First-principles data

| formula | method | remark | kAF (T = 300 K) [W m⁻¹ K⁻¹] | thermal diffusivity at room temperature [mm²/s] |
|---|---|---|---|---|
| melt-quenched amorphous Zr–Ti–O (16.7 at.% Zr, 16.7 at.% Ti and 66.7 at.% O) | r2SCAN+rVV10 | a learned potential made the glass; this method failed its lab check; its conductivities tend to be low | 1.10 | 0.424 |
| melt-quenched amorphous Zn0.65Ga0.2Ge0.15O1.25 | r2SCAN+rVV10 | a learned potential made the glass; this method failed its lab check; its conductivities tend to be low | 0.762 | 0.290 |
| melt-quenched amorphous Zn0.58Sn0.3Ga0.12O1.36 | r2SCAN+rVV10 | a learned potential made the glass; this method failed its lab check; its conductivities tend to be low | 0.796 | 0.304 |
| amorphous Hf58Si24La18 oxide | r2SCAN+rVV10 | a learned potential made the glass; this method failed its lab check; its conductivities tend to be low | 0.695 | 0.303 |
| amorphous Si90Ba10 oxynitride with 55% N | r2SCAN+rVV10 | a learned potential made the glass; this method failed its lab check; its conductivities tend to be low | 0.986 | 0.525 |
| melt-quenched amorphous Zr0.51Hf0.29Lu0.12Ti0.08O1.94 | r2SCAN+rVV10 | a learned potential made the glass; this method failed its lab check; its conductivities tend to be low | 0.907 | 0.358 |
| melt-quenched amorphous Y0.55Hf0.2Zr0.2Si0.05O1.725 | r2SCAN+rVV10 | a learned potential made the glass; this method failed its lab check; its conductivities tend to be low | 0.885 | 0.370 |
| amorphous Al89Nb11 oxide | r2SCAN+rVV10 | a learned potential made the glass; this method failed its lab check; its conductivities tend to be low | 1.37 | 0.555 |
| melt-quenched amorphous Si0.55Al0.27B0.11Ti0.07O1.81 | r2SCAN+rVV10 | a learned potential made the glass; the cells have voids; this method failed its lab check; its conductivities tend to be low | 0.891 | 0.479 |
| melt-quenched amorphous Ta0.72Si0.28O2.36 | r2SCAN+rVV10 | a learned potential made the glass; this method failed its lab check; its conductivities tend to be low | 0.603 | 0.304 |
| melt-quenched amorphous Ta0.71Zr0.29O2.355 | r2SCAN+rVV10 | a learned potential made the glass; this method failed its lab check; its conductivities tend to be low | 0.746 | 0.327 |
| melt-quenched amorphous Zr0.54Hf0.38Ba0.08O1.92 | r2SCAN+rVV10 | a learned potential made the glass; this method failed its lab check; its conductivities tend to be low | 0.843 | 0.347 |